First-principles data

Q: What does HSE give for a neutral oxygen self-interstitial (Oᵢ) in O₁₂SrW₄ in Im3̄m, #229 (34-atom host supercell)?
A: The average DOS within approximately ±0.4 eV of the Fermi level is 0.289 states/eV per atom.

Task: estimate the optPBE-vdW result for ordered SrMg₀.₈Zn₀.₂ in P4/mmm, #123.
Answer: average DOS within approximately ±0.4 eV of the Fermi level 0.866 states/eV per atom

Q: What does GGA-PBEsol give for Ru3Pt in P63/mmc?
A: The average DOS within approximately ±0.4 eV of the Fermi level is 1.092 states/eV per atom.

Q: What does HSE give for a neutral iron vacancy (V_Fe) (site 2 of 3) in Al₂Fe₅ in R3̄m, #166 (28-atom host supercell)?
A: The average DOS within approximately ±0.4 eV of the Fermi level is 0.294 states/eV per atom, the spin polarisation near the Fermi level is -27.65 %, the net spin magnetic moment per cell is 51.98 Bohr magnetons and the largest local magnetic moment (spin contribution) is 3.090 Bohr magnetons.

Q: What does GGA-PBEsol give for tungsten on the hafnium site (W_Hf) (6-fold site) in Co₄Ge₄Hf₃ in C2/m, #12 (on 1 of 9 sublattice sites)?
A: The average DOS within approximately ±0.4 eV of the Fermi level is 0.673 states/eV per atom.

Q: What does r2SCAN+rVV10 give for antimony on the germanium site (Sb_Ge) (8-fold site) in Ca₂Ge₃Pd₄Sc in P4̄m2, #115 (16.7% Sb doping)?
A: The average DOS within approximately ±0.4 eV of the Fermi level is 0.511 states/eV per atom.

Q: What does MGGAC give for PTeY in P2₁/m, #11?
A: The average DOS within approximately ±0.4 eV of the Fermi level is 0.241 states/eV per atom.

Q: What does OFR2 give for neutral interstitial nitrogen (Nᵢ) in Mo₄V₅ in I4/mmm, #139 (27-atom host supercell)?
A: The average DOS within approximately ±0.4 eV of the Fermi level is 0.800 states/eV per atom.

Task: estimate the vdW-DF-cx result for iron on the rhodium site (Fe_Rh) in Co₂NbRh in P4/mmm, #123 (on 1 of 8 sublattice sites) (remark: doubtful: the cells may differ in a second way, such as a distortion that only some of them made, so their differences needn't come from the stated change).
Answer: average DOS within approximately ±0.4 eV of the Fermi level 1.040 states/eV per atom

Q: What does WC give for titanium on the niobium site (Ti_Nb) (7-fold site) in Nb₅Se₄ in I4/m, #87 (on 1 of 15 sublattice sites)?
A: The average DOS within approximately ±0.4 eV of the Fermi level is 0.559 states/eV per atom.

Q: What does HSE give for Ti3MoRuCo in P4mm?
A: The average DOS within approximately ±0.4 eV of the Fermi level is 0.545 states/eV per atom.

Task: estimate the r2SCAN+SOC result for Li substituting for Au in Sc4AuGa3 in P4/mmm (1 in 4).
Answer: average DOS within approximately ±0.4 eV of the Fermi level 0.559 states/eV per atom

Q: What does r2SCAN+SOC give for antimony on the tin site (Sb_Sn) in Rh₇Sn in Fm3̄m, #225 (on 1 of 4 sublattice sites)?
A: The average DOS within approximately ±0.4 eV of the Fermi level is 1.046 states/eV per atom.

Task: estimate the GGA-PBEsol result for silicon on the aluminum site (Si_Al) in cubic Laves phase ytterbium dialuminide (on 1 of 16 sublattice sites) (remark: doubtful).
Answer: average DOS within approximately ±0.4 eV of the Fermi level 3.139 states/eV per atom

Task: estimate the r²SCAN result for CInMnMo in P3̄m1, #164.
Answer: average DOS within approximately ±0.4 eV of the Fermi level 0.437 states/eV per atom, spin polarisation near the Fermi level -16.39 % and largest local magnetic moment (spin contribution) 2.569 Bohr magnetons

Task: estimate the MS-PBEl result for platinum on the silver site (Pt_Ag) in AgBa₅ in P4/mmm, #123 (on 1 of 4 sublattice sites).
Answer: average DOS within approximately ±0.4 eV of the Fermi level 1.370 states/eV per atom